LAK on r²SCAN geometries gives a Ga atom (neighbours O at 1.83, 1.83 and 1.86 Å; H at 1.64 Å; nearest metal Zn at 3.09 Å; 1.64 Å from the defect) at an O vacancy holding two H (charge +2; as one H on metal and a hydroxyl; the missing O was bonded to 1 Ga and 2 Zn; nearest metals Ga at 2.1 Å, Zn at 2.2 Å, Zn at 2.5 Å, Zn at 3.3 Å and Ga at 3.9 Å) in low-density non-crystalline InGaZnO4 (mass density 5.53 g/cm³) (remark: such values missed their lab check; a learned potential made the glass) a nuclear quadrupole coupling constant C_Q of ⁷¹Ga of -12.4 MHz and an asymmetry parameter η of the electric field gradient tensor of 0.40.